Simulation summary

compound	case	theory	remark	interlayer shear mode frequency in the rigid-layer approximation [cm⁻¹]	LB mode frequency (rigid-layer approximation) [cm⁻¹]
parallel bilayer ZnBr2 (CdI2 prototype) in the eclipsed AA stacking AbC AbC	stacking listed bottom to top, anions in uppercase	optB86b-vdW	not checked against measurements	13.8	28.6
a bilayer of α-In2Se3-type Al2Te3 (fourfold side up) on α-In2Se3-type Al2Te3 (fourfold side down) in AbBcA BcAaB stacking	sites lettered from the bottom, anions in capitals	rev-vdW-DF2	not checked against measurements	13.7	21.1